At the DFT-PBEsol level, a (100)-oriented Pb4SnSSe4 surface (No. 87) (4.8 Å slab) shows a conduction band minimum below the vacuum level of 4.18 eV.